Simulation summary

LuAlLa$_2$O$_6$ (Pm), +1% uniaxial deformation along [001] by GGA-PBEsol -> m$_e$* 0.53 m_e
AlAsSiS (P3m1), (0001) in-plane biaxial strain of +1%, no out-of-plane cell relaxation by HSE06+D3 -> m$_e$* 0.58 m_e